At the PBEsol level, Li8H6O6BrCl (Pm) shows an energy of mixing ΔE_mix (reference states: Li4H3O3Br and Li4H3O3Cl, both in space group P21/m) of 1.330 meV per atom.